First-principles data

HSE06 ΔSCF on r2SCAN+rVV10 geometries gives a C atom (bonded to 3 H and N; one of 6 alike) of intact adsorbed SiH(NMe2)3 on HfO2(-111) (monoclinic, clean surface) (coverage 0.76 per nm²) (remark: its lab check passed, but had no case like this) a C 1s BE (vs. E_vac of the adsorbate-free surface, one-point calibration to experiment) of 290.83 eV.

r2SCAN+rVV10 gives the band of the Hf-O stretch of OH bonded to Hf (mixed with the motion of the slab's own bonds; the highest in wavenumber of 3 such; one mode per cell) at the reacting site before the step Hf-O-H* + ZnEt2 → Hf-O-ZnEt* + C2H6 (earlier: HfCl4 binds at O-H and loses Cl as HCl, then H2O replaces the grafted group's Cl with OH, releasing HCl (three times)) on α-cristobalite SiO2(101) with a single-silanol density of 4.9 nm⁻² (1.6 nm² cell) an average length of the bonds undergoing the stretching vibration of 1.917 Å and an axial component of the bond's Cartesian interatomic force constant of 25.1 eV/Å².